PBEsol run on lanthanum aluminum carbide (LaAl3C3) (P63/mmc), +2.4% biaxial strain parallel to (0001), zero out-of-plane strain (remark: doubtful) finished: strain energy per atom = 16.32 meV per atom